Computed values

Al4 N1 P2 Sb1 in No. 156, on the lattice of Ga4NP2Sb / DFT-HSE06 / lowest optical phonon at the zone centre (negative if imaginary) 55.44 cm⁻¹
Cl1 F1 Rb1 in No. 139, on the lattice of CsClF / DFT-r2SCAN (remark: without LO-TO splitting) / top optical phonon 405 cm⁻¹
C3 Mo4 in No. 160 / PET-OMat-S (machine-learned potential) / bulk modulus 277 GPa
Au1 Ga1 Zr2 in No. 25 / DFT-r2SCAN / density of states within about 0.2 eV of the Fermi level 0.635 states/eV per atom / mean Fermi velocity 3.515 10⁵ m/s / Drude plasma energy (mean over directions) 3.633 eV / resistivity times mean free path, ρλ (mean over directions) 16.46 10⁻¹⁶ Ω m²
Al1 B2 Ga2 N5 in No. 44, at 6 GPa / HISS / theoretical smallest direct gap 4.985 eV
Ge1 Sb1 Te3 in No. 148 / r2SCAN+D3(BJ) / theoretical smallest direct gap 0.377 eV
Mg3 S7 Se1 Zn5 in No. 156 / DFT-PBEsol / energy of formation -1.0 eV per atom
As5 Ga6 In1 Sb2 in No. 44, -2% biaxial strain in the (001) plane / HSEsol / theoretical band gap 0.6 eV